With r2SCAN molecular dynamics, we obtain for one impact of a neutral 5 eV O atom on clean m-HfO$_2$($\bar{1}$11) (incident along the normal, aimed at a point 0.1 Å from the highest Hf atom, on a line that passes 1.69 Å from O at the top and 0.10 Å from Hf 0.9 Å below the top, slab at 0 K) (remark: the total energy wasn't well conserved; one trajectory, not a mean) a highest single-atom oxygen recoil energy in the target of 1.30 eV and a highest single-atom hafnium recoil energy in the target of 1.58 eV.